| Compound | Space group | Theory | Calculated band gap [eV] |
|---|---|---|---|
| NpLiK2S4 | P2/m | HSE06 | 1.69 |
| ZnFeC2O6 | P-1 | r²SCAN+U | 3.29 |
| TcRhAcO6 | P312 | HSE06 | 1.20 |
| V4C3S | P63/mmc | r2SCAN | 0.00 |